DFT results

OH-terminated amorphous SiO₂ (4.1 OH nm⁻²), tetrakis(dimethylamido)hafnium adsorbed on a full inhibitor layer of 1,2,4-triazole (bound by triazole + OH* → C2H2N3* + H2O; 3.4 per nm²), 10 Pa gas pressure, 1.45 nm² cell; transition-state theory on r2SCAN+rVV10 (remark: not checked against measurements; one patch of a glass that a learned potential made; the slab has a lower form; with estimated vibrations); log10(θ) at adsorption-desorption equilibrium for the intact molecule, 250 °C, reactions ignored -8.2